DFT results

r²SCAN predicts that AlBa$_3$GeSn$_2$ in Imm2, #44 (-4.5% uniaxial strain along [100]) has a volume of 34.2 Å³/atom. rev-vdW-DF2 predicts that diamond cubic Sn (+1.5% shear strain between [001] and [110]) has a density of states within about 0.2 eV of the Fermi level of 0.091 states/eV per atom, an energy relative to the unstrained cell of 0.479 meV/atom and a shear stress of 0.304 GPa. SCAN+rVV10 predicts that GaSc3N3As in P3m1 has a volume of 16.1 Å³/atom. HSE06 gives BaCaCuGe$_3$Zn$_4$ in P$\bar{4}$m2, #115 (+3% biaxial strain in the (001) plane) a volume of 20.8 Å³/atom. PET-OMat-S (machine-learned potential) predicts that ZrRhAs in P4/nmm has a lowest optical phonon at the zone centre (negative if imaginary) of 34.11 cm⁻¹. PET-OMAD-S (machine-learned potential) gives Cl$_6$CsHgTl in P312, #149 a shear modulus (Hill average) of 4.50 GPa, a Young's modulus (Hill average) of 12.31 GPa, an elastic constant C11 of 24.81 GPa, an elastic constant C12 of 16.25 GPa, an elastic constant C13 of 7.36 GPa and an elastic constant C33 of 29.33 GPa. PET-OMat-S (machine-learned potential) gives BaLa2Co in R-3m a shear modulus (Hill average) of 7.67 GPa, a Young's modulus (Hill average) of 20.09 GPa, an elastic constant C11 of 38.86 GPa, an elastic constant C12 of 14.84 GPa, an elastic constant C13 of 7.39 GPa and an elastic constant C33 of 26.49 GPa. r²SCAN gives AlPS$_2$Se$_2$ in P1, #1 a calculated band gap of 2.08 eV.